According to DFT (r2SCAN), La3Pd4As4 (lanthanum palladium arsenide) [Immm] has a La 5d partial density of states at the Fermi level per eV per La atom of 0.48, a La 4f partial density of states at the Fermi level per eV per La atom of 0.062, a Pd 4d partial density of states at the Fermi level per eV per Pd atom of 0.25, an As 4s partial density of states at the Fermi level per eV per As atom of 0.014 and an As 4p partial density of states at the Fermi level per eV per As atom of 0.23.

At the DFT (r2SCAN) level, CaGa4S7 (calcium gallium sulfide) [Pmn21] shows an energy above the convex hull of 50 meV per atom, a cohesion energy of 3.90 eV/atom and a density ρ of 3.15 g cm⁻³.

According to DFT (r2SCAN), Li2PuPd2P2 (lithium plutonium palladium phosphide) [R-3m] has a volume per atom of 16.0 A^3/atom.

At the r²SCAN+rVV10 level, Ge4Se9 [Pca21] shows a K_0 of 14 GPa.

According to r²SCAN+rVV10, Ba2MgIn2Sb4 (barium magnesium indium antimonide) [C2/m] has an optical dielectric constant (real part, 633 nm) of 14 and an ε_2 at 633 nm of 11.

According to DFT (r2SCAN), CaNiNb2N4 (calcium nickel niobium nitride) [Cmcm] has a ⟨V_Bader⟩(Ca) of 11.0 Å3, a ⟨V_Bader⟩(Ni) of 9.2 Å3, a ⟨V_Bader⟩(Nb) of 10.3 Å3 and a ⟨V_Bader⟩(N) of 12.0 Å3.

At the DFT (r2SCAN) level, intermetallic La5NiIn2 [Pbam] shows a density of states at the Fermi level of 1.01 per eV per atom.

According to DFT (r2SCAN), intermetallic Y4Ni2Ag [Cc] has an Y–Ni nearest-neighbor distance of 2.70 Å and a Ni–Ag nearest-neighbor distance of 2.71 Å.